Calculated properties

compound; symmetry; system; method; remark; result
monoclinic hafnium dioxide; -; oxygen-site nitrogen complexed with oxygen-site nitrogen, charge +2, spin 1, on the O site with 3 Hf at a mean 2.08 Å and the O site with 3 Hf at a mean 2.08 Å, about C1 symmetry, nucleus: Hf with 5 O at 2.01 to 2.16 Å and 2 N at 2.22 to 2.35 Å, 2.22 Å from the atom with the most spin; HSE06; the isotropic part lacks core polarization; "Hf-177 isotropic HFCC -15.7 MHz; ¹⁷⁷Hf anisotropic hyperfine parameter b (A∥ = a + 2b) 4.79 MHz"
polar o-phase (Pca21) Hf₀.₅Zr₀.₅O₂ containing uncompensated O vacancies at a site concentration of 3.12%; -; stress-free, one quasi-random Hf16Zr16O62 cell, uniform polarization reversal with the polar and spacer layers swapping roles; LDA; "the same calculation in r2SCAN+rVV10 missed its lab check; real films switch at far lower fields"; "ideal coercive field from the steepest point of the switching energy profile, forward 15.4 MV/cm; intrinsic E_c from the steepest slope of the path (backward) 11.4 MV/cm"
low-density a-InGaZnO₄ model with ρ = 5.53 g·cm⁻³; -; "O atom (bonded to 1 In and 2 Ga; 3.54 Å from the defect) at an O vacancy (charge +2; the missing O was bonded to 1 Ga and 2 Zn; nearest metals Zn at 2.3 Å, Ga at 2.3 Å, Ga at 3.0 Å, Zn at 3.2 Å and Ga at 3.8 Å)"; LAK on r2SCAN geometries; "such values missed their lab check; a learned potential made the glass; includes a lasting rearrangement of the glass"; NQCC C_Q for ¹⁷O 4.66 MHz
M-phase (P21/c) ZrO₂ (011) film with 8 layers of metal ions and vacuum on both sides; -; with 3 × (O replaced by 2 F) on each face per 38 Å² cell; one-shot HSE06 on r2SCAN+rVV10 orbitals and geometries; not checked against measurements; "surface energy σ (mean of both faces, relative to the crystal and free HF and H2O at 0 K) -0.77 J/m^2; energy above the monoclinic bulk (space group P21/c), with HF and H₂O referenced to the free molecules at 0 K -228.7 meV per cation; ΔE_rxn per O exchanged for 2 F (clean-slab reference, HF consumed, H₂O formed, negative if favored) -1.783 eV; ionisation potential shift relative to the clean slab (measured from the bulk valence band maximum, averaged over the two faces) 3.35 eV"
loss of one H atom from adsorbed CH₂C(O)CHCHC(CC)CC to the Ru(101̄1) surface, leaving CH₂C(O)CHCC(CC)CC* and H*; -; -; harmonic transition-state theory on RPBE//rev-vdW-DF2; -; "log10 of the rate constant of the forward reaction in s⁻¹ at 200 °C 4.6; log10 of the rate constant of the forward reaction in s⁻¹ at 300 °C 6.2; log10 of the rate constant of the forward reaction in s⁻¹ at 400 °C 7.3; log10 of the reverse rate coefficient in s⁻¹ per surface site at 300 °C, for unit coverages of the reacting species 7.0"
m-HfO₂(010) with TiN(001) top and bottom electrodes and 3.7 additional O atoms per nm²; -; "O atom (bonded to 1 Ti at 1.70 Å and 1 Mg at 1.96 Å with an angle of 127°; bonded to the added Mg; 2.0 Å into the monoclinic HfO2(010) from the electrode's outer plane) at Mg on Hf's site (3.2 Å into the monoclinic HfO2(010) from the electrode's outer plane) in a stack"; r2SCAN ΔSCF; "atoms' shifts narrowly missed their lab check; one small model of the interface; the shift's zero is unsure by a few tenths of an eV"; ΔBE(O 1s) vs. the defect-free m-HfO₂(010) mean at 3–5.5 Å from the metal -1.47 eV
an isolated pair of neutral Cu and Zr atoms; -; lowest electronic state found, head-on collision, by centre-of-mass energy; scalar-relativistic ωB97M-V; not checked against measurements; "distance of closest approach at 1 eV 1.889 Å; distance of closest approach at 3 eV 1.750 Å; distance of closest approach at 10 eV 1.518 Å; distance of closest approach at 30 eV 1.286 Å; distance of closest approach at 100 eV 1.029 Å; distance of closest approach at 300 eV 0.808 Å"
Cu₂CaSi₂; I4/mmm; (110) top surface, current in that plane and perpendicular to [1-11], single crystal with fully diffuse surfaces; r2SCAN + a Boltzmann size-effect model; "not checked against measurements; its bulk resistivity comes from a calculation that missed its lab check"; "film resistivity ρ at t = 5 nm, T = 295 K 19.9 μΩ·cm; film resistivity ρ at t = 10 nm, T = 295 K 14.5 μΩ·cm; film resistivity ρ at t = 20 nm, T = 295 K 11.6 μΩ·cm"
the gas-phase ion-pair formation e⁻ + TiF2(NH2) → TiF(NH2)⁺ + F⁻ + e⁻; -; -; B2GP-PLYP-D3(BJ)//ωB97X-D3(BJ); not checked against measurements; thermodynamic threshold (T = 0 K) 10.15 eV
gas-phase dissociation AlMe3(NMe3)⁺ → AlMe2(NMe3)⁺ + CH3; -; -; ωB97M-V//ωB97X-D3(BJ); not checked against measurements; energy change on dissociation at 0 K 0.49 eV
LiBi; P4/mmm; (101) top surface, current in that plane and perpendicular to [010], single crystal with fully diffuse surfaces; r2SCAN + a Boltzmann size-effect model; "not checked against measurements; its bulk resistivity comes from a calculation that missed its lab check"; "film resistivity ρ at t = 5 nm, T = 295 K 35.1 μΩ·cm; film resistivity ρ at t = 10 nm, T = 295 K 26.4 μΩ·cm; film resistivity ρ at t = 20 nm, T = 295 K 21.8 μΩ·cm"
two-atom system of uncharged Ca and Fe in free space; -; lowest electronic state found, head-on collision, by centre-of-mass energy; scalar-relativistic CCSD(T); "not checked against measurements; less sure, as one determinant describes the pair poorly"; distance of closest approach at 3 eV 1.731 Å
surface step CH₃CH(C)NCHCNC(CH₂)CH₂* + O* → CH₃CH(C)NCHCNC(CH)CH₂* + OH* on the (111) face of nickel; -; -; rev-vdW-DF2; not checked against measurements; ΔE of reaction with adsorbates at infinite separation 0.74 eV
a-Si:H with 10 at.% H (H₁₂Si₁₀₈ model); -; reaction Si-Si + H2 → Si-H + H-Si of one molecule with one Si-Si bond, at one 2.34 Å bond picked for a low transition state, with the attacked Si bonded to 4 Si, and the leaving Si to 4 Si at angles of 93°, 104° and 139° to the bond; rev-vdW-DF2 on r2SCAN+rVV10 geometries; "barely checked against measurements; a learned potential made the glass; other bonds change too; some cells of the glass have a lower form; probably about 0.2 eV too low, to judge by coupled cluster on molecules; the highest of 3 saddles"; transition state energy E_TS (referenced to the free gas and pristine glass) 0.94 eV
an isolated pair of neutral Co and Hf atoms; -; lowest electronic state found, classical scattering by the repulsive part of the potential, by centre-of-mass energy; scalar-relativistic CCSD(T); "not checked against measurements; less sure, as one determinant describes the pair poorly"; "MTCS at 100 eV 3.82 Å²; MTCS at 300 eV 2.56 Å²"
amorphous SiO2 with 4.1 OH per nm²; -; SiHCl3 adsorbed, 1.45 nm² cell; r2SCAN+rVV10; "not checked against measurements; one patch of a glass that a learned potential made; the slab has a lower form"; non-dissociative adsorption energy (negative if bound) -0.62 eV
transition state for conversion of Co(CH₂CHCH₂)(CO)₃ and HCl into CoCl(CO)₃ and CH₃CHCH₂ by homogeneous vapor-phase protonolysis; -; triplet path; ωB97X-D3(BJ); -; "breaking cobalt–carbon bond distance 2.09 Å; MBO(Co–C) for the breaking bond 0.74; breaking hydrogen–chlorine bond distance 1.42 Å; MBO(H–Cl) for the breaking bond 0.66; forming Co–Cl bond length 2.98 Å; Mayer bond order (MBO) of the Co–Cl bond being formed 0.20"
loss of one F atom from adsorbed SiHF₃ to the Mo(321) surface, leaving SiHF₂* and F*; -; -; optB88-vdW//rev-vdW-DF2; not checked against measurements; ΔE of reaction with adsorbates at infinite separation -2.04 eV
In-Ga-Zn oxide (amorphous, 1:1:2 metal atomic ratio); -; "O atom (bonded to 1 In, 1 Ga and 2 Zn; 3.34 Å from the defect) at interstitial H (charge +1; as a hydroxyl; nearest metals Ga at 2.4 Å, Zn at 2.5 Å, Zn at 2.6 Å, Zn at 2.8 Å and Ga at 2.9 Å)"; LAK on r2SCAN geometries; "such values missed their lab check; a learned potential made the glass"; NQCC C_Q for ¹⁷O 2.95 MHz
ordered Hf₀.₅Zr₀.₅O₂; Pc; hafnium-site tungsten complexed with a hydrogen interstitial defect, an ordered alloy, in its lowest form at each charge; DD-r2SCAN; not checked against measurements; "(0/+) charge transition level above the VBM 4.25 eV; pressure coefficient of the (+1/0) charge transition level with respect to the valence band edge -6 meV/GPa; pressure coefficient of the depth of the (+1/0) charge transition level below the conduction band edge 20 meV/GPa"
TiN (100), bare; -; "reaction Ru(chd)(CO)3 → Ru(chd)(CO)2* + CO* (Ru(chd)(CO)3 = tricarbonyl(1,3-cyclohexadiene)ruthenium) at a full inhibitor layer of pyridine (bound by pyridine → C5H4N* + ½ H2; 4.5 per nm²), 1.78 nm² cell"; optB88-vdW//r2SCAN+rVV10; "not checked against measurements; a higher saddle may lie on the way; from a constrained structure, not a true saddle; its electronic state is in doubt"; E_TS − E_IS, with the adsorbed state as initial state (IS) 2.17 eV
Li and In co-doped wurtzite ZnO (8.33% and 8.33% of cation sites, respectively); -; stress-free, one quasi-random Zn40Li4In4O48 cell, single domain; r²SCAN; not checked against measurements; "stiffness tensor element c11 187 GPa; stiffness tensor element c12 113 GPa; stiffness tensor element c13 94 GPa; stiffness tensor element c33 166 GPa; stiffness tensor element c44 36 GPa"
adsorbate-free Rh(111); -; reacted SiCl2 (split into ClSi (on Rh) and Cl (on Rh)), coverage 1.01 per nm²; r2SCAN on r2SCAN+rVV10 geometries; other products may be lower; Φ (with adsorbate) 5.21 eV
Al₂SiO₅ (amorphous); -; reaction Al-O + HF → Al-F + H-O of one molecule with one Al-O bond, at one 1.72 Å bond picked for a low transition state, with the attacked Al bonded to 4 O, and the leaving O to 1 Si and 1 Al at an angle of 121° to the bond; rev-vdW-DF2 on r2SCAN+rVV10 geometries; "not checked against measurements; a learned potential made the glass; the search is unsure in glasses with a metal"; insertion energy of the intact molecule from the gas phase to a site beside the bond in the empty glass -0.43 eV
wurtzite GaN containing 33.3 at.% lutetium relative to total cations; -; (0001) film at -3% biaxial strain, one quasi-random Ga32Lu16N48 cell, single domain; PBEsol; not checked against measurements; "stiffness tensor element c11 266 GPa; stiffness tensor element c12 145 GPa; stiffness tensor element c13 124 GPa; stiffness tensor element c33 271 GPa; stiffness tensor element c44 49 GPa"
Cs–Cs pair (neutral atoms, isolated); -; lowest electronic state found, spin-unrestricted; scalar-relativistic Hartree-Fock; unlike r2SCAN's; "net number of unpaired electrons at 0.35 Å 2; net number of unpaired electrons at 0.7 Å 0.00; net number of unpaired electrons at 1.1 Å 2; net number of unpaired electrons at 1.2 Å 2; net number of unpaired electrons at 1.3 Å 2; net number of unpaired electrons at 1.4 Å 4"
reaction SiF₂N(CH₃)₂(a) → SiFN(CH₃)₂(a) + F(a) on PtSi(011), Si termination, b < a < c axis convention; -; -; RPBE//rev-vdW-DF2; -; transition-state energy relative to the adsorbed reactant 0.97 eV
reaction CO* → C* + O* on Si-terminated tetragonal MoSi2(112); -; -; RPBE//rev-vdW-DF2; "not checked against measurements; the surface itself rearranges"; ΔE of reaction with adsorbates at infinite separation -0.28 eV
polar orthorhombic (Pca21) Hf0.5Zr0.5O2 with Ge on 6.25% of the cation sites; -; stress-free, one quasi-random Hf15Zr15Ge2O64 cell, single domain, axis 1 the long one and 3 along the polarization as counted from fluorite; r2SCAN+rVV10; -; "clamped-ion e33 0.58 C m⁻²; internal-strain term of e33 -2.35 C m⁻²; elastic stiffness coefficient C33, clamped-ion contribution 446 GPa"
WC; P-6m2; free-standing 4.97 nm thick (0001) film, 35 atomic layers, both faces W-terminated, 300 K, current along [1-100]; r²SCAN; not checked against measurements; "ballistic conductance per unit width at E − E_F = -0.2 eV 23.7 G₀/nm; ballistic conductance per unit width at E − E_F = -0.1 eV 21.2 G₀/nm; ballistic conductance per unit width at E − E_F = +0.1 eV 15.6 G₀/nm; ballistic conductance per unit width at E − E_F = +0.2 eV 13.8 G₀/nm"
In-Ga-Zn oxide (amorphous, 2:3:1 metal atomic ratio); -; "H atom (neighbours Ga at 1.54 Å (which has 3 O); nearest O at 2.24 and 2.62 Å) at an O vacancy holding one H (charge 0; as H on metal; the missing O was bonded to 2 Ga and 1 Zn; nearest metals Zn at 2.1 Å, In at 2.1 Å, In at 2.5 Å, Ga at 3.2 Å and Ga at 3.6 Å)"; r²SCAN; "not checked against measurements; a learned potential made the glass; this form is never the stable one in HSE06"; "¹H Fermi contact hyperfine coupling 6.5 MHz; principal value of A(¹H) with the smallest magnitude 5.1 MHz; principal value of A(¹H) with the second-largest magnitude 5.4 MHz; largest-magnitude principal value of the ¹H hyperfine tensor 9.1 MHz"
the gas-phase dissociative electron attachment e⁻ + SnH3(NH2) → SnH3⁻ + NH2; -; -; r2SCAN-D4//ωB97X-D3(BJ); not checked against measurements; thermodynamic threshold (T = 0 K) 1.06 eV